Computed values

Co2HfSi2 in I4/mmm, Re substituting for Si, 1 in 10 by SCAN (remark: doubtful: it includes the strain energy of another functional's geometry) => energy of substitution 3.26 eV